Calculated properties

Task: estimate the PBEsol ΔSCF on r2SCAN+rVV10 geometries result for a C atom (in a molecule with no bond to the surface; bonded to 3 H and C; one of 4 alike) of intact adsorbed Si(OEt)4 on a-SiO2 with OH coverage of 4.1 nm⁻² (surface coverage 0.69 nm⁻²) (remark: not checked against measurements; one small patch, and a learned potential made the glass; the surface is metastable, as it has a lower form).
Answer: core-level C 1s binding-energy shift (relative to C bonded to 3 H and C in gaseous Si(OEt)4) -0.04 eV